DFT results

According to r²SCAN, LiCdZn in Pnma has an energy of formation of -0.17 eV/atom.